First-principles data

Within r²SCAN+DMFT at 600 K with a fixed double counting, MoMn4C2 (Cmcm) is found to have a magnetic-ion share of the DMFT DOS at the gap edge where that share is smaller (0 if gapless or if a wide band sets the gap) of 0.00 %.